crystal  symmetry  theory  DOS within ~0.4 eV of EF [states/eV per atom]
zirconium arsenide Zr5As4  P6_3/mcm  rSCAN  0.528